| crystal | system | functional | remark | log10[uptake rate on Ru(0001) / uptake rate on Si3N4] at 150 °C | log10[uptake rate on Ru(0001) / uptake rate on Si3N4] at 250 °C | log10[uptake rate on Ru(0001) / uptake rate on Si3N4] at 350 °C |
|---|---|---|---|---|---|---|
| pristine Ru(0001) compared with an amorphous Si3N4 surface carrying 4.3 NH2 and 4.3 NH groups per nm² | initial uptake of bis(ethylcyclopentadienyl)ruthenium after the inhibitor thiophene (100 Pa; a full layer wherever it stays), precursor supplied at 10 Pa | transition-state theory on rev-vdW-DF2//r²SCAN+rVV10 (no better than guessing on published processes) | this method missed its lab check on sticking probabilities; first steps on ideal surfaces, not a film's selectivity; one patch of a glass that a learned potential made; the slab has a lower form; this approach missed its lab check on selectivity; uptake on Ru(0001) is rough; uptake on Si3N4 is rough | 19.2 | 15.5 | 12.9 |